DFT results

compound  system  functional  remark  result
amorphous Al₂O₃ surface bearing 7.2 OH groups per nm²  reaction O-H* + SiMe(NMe2)3 → O-SiMe(NMe2)2* + HNMe2 (SiMe(NMe2)3 = tris(dimethylamino)(methyl)silane), slab cell with a surface area of 1.11 nm²  r2SCAN+rVV10  this method missed its lab check on barriers; a higher saddle may lie on the way; one patch of a glass that a learned potential made; the slab has a lower form  energy barrier with respect to the adsorbed state 0.79 eV; ETS − E(separated reactants) -0.40 eV
H-covered Si(110)  reaction SiHCl(g) + H* → SiH2Cl* (insertion in a surface bond) at a surface Si atom, lateral cell area of 1.25 nm²  ωB97M-V//r2SCAN+rVV10 with a CCSD(T) cluster correction  not checked against measurements  activation energy with respect to the adsorbed reactant 0.22 eV; saddle-point energy relative to the separated reactants -0.31 eV; reverse barrier height Eb,rev 1.98 eV
methyl-functionalized amorphous SiO₂ (model of SiOCH) with 2.8 Si-CH₃/nm² and 1.4 OH/nm²  reaction Si(OH)(OtBu)3 → C12H27O4Si* + H* (by O-H scission, opening one of the surface's Si-O bonds; Si(OH)(OtBu)3 = tris(tert-butoxy)(hydroxy)silane), slab cell with a surface area of 1.45 nm²  HSE06-D3(BJ)//r2SCAN+rVV10  r2SCAN+rVV10 missed its lab check on barriers; a lower path may exist; one patch of a glass that a learned potential made; the slab may have a lower form  energy barrier with respect to the adsorbed state 1.56 eV; ETS − E(separated reactants) 0.37 eV
amorphous HfO2 with 6.7 F per nm²  ligand transfer F* + BCl3 → Cl* + BFCl2, which hands Cl to a top Hf atom (originally bonded to 5 F and 1 O), 1.19 nm² cell  r2SCAN+rVV10  this method missed its lab check on barriers; a higher saddle may lie on the way; a lower path may exist; much of the barrier may be the way back from a partly reacted state; one patch of a glass that a learned potential made; the barrier may be largely the molecule's release from another site; the surface is metastable, as it has a lower form  reaction barrier with respect to the adsorbed reactant 1.23 eV; transition-state energy vs. reactants at infinite separation -0.14 eV; activation energy of the reverse reaction, measured from the adsorbed products 0.61 eV
bare W(110)  reaction Mo(C6H6)2 → C12H11Mo* + H* (by C-H scission) at a full inhibitor layer of bis(dimethylamino)dimethylsilane (bound by SiMe2(NMe2)2 → SiC4H12N* + C2H6N*; 1.3 per nm²), less one molecule per cell,, 1.48 nm² cell  optB88-vdW//r2SCAN+rVV10  not checked against measurements  energy barrier with respect to the adsorbed state 0.34 eV
Si(110) (rest of the surface covered with H)  reaction F* + H* → HF(g) (recombinative desorption) at two bonded surface atoms (Si-F and Ge-H), lateral cell size 1.25 nm²  RPBE//r2SCAN+rVV10  r2SCAN+rVV10 missed its lab check on barriers  Ea 2.61 eV; reverse barrier height measured from the adsorbed product state 0.33 eV; overall activation energy (maximum energy increase from any state to any later state, including desorption) 2.61 eV
Mo(110) (clean surface)  reaction Mo(PhEt)2 → C16H19Mo* + H* (by C-H scission; Mo(PhEt)2 = bis(ethylbenzene)molybdenum) at a full inhibitor layer of (dimethylamino)trimethylsilane (bound by SiMe3(NMe2) → SiC5H14N* + ½ H2; 2.0 per nm²), slab cell with a surface area of 1.54 nm²  optB88-vdW//r2SCAN+rVV10  not checked against measurements; an unconfirmed saddle  energy barrier with respect to the adsorbed state 1.52 eV
bare bixbyite In2O3(111)  ligand transfer O* + Hhfac → O-H* + hfac*, which hands hfac to a top In atom (originally bonded to 5 O), 1.78 nm² cell  r2SCAN+rVV10  not checked against measurements; no saddle was found; the barrier from the intact adsorbed state is unknown  energy barrier from the start of the reaction path 0.00 eV